Computed values

When monoclinic Nb3WPt4Si4 [Pm, No. 6] is calculated with PBEsol, the mean distance d_avg of the 4 nearest atoms from the Pt site is 2.424 Å.
When PtP2 [C2/c] is calculated with r2SCAN, the mean distance d_avg of the 4 nearest atoms from the Pt site is 2.334 Å.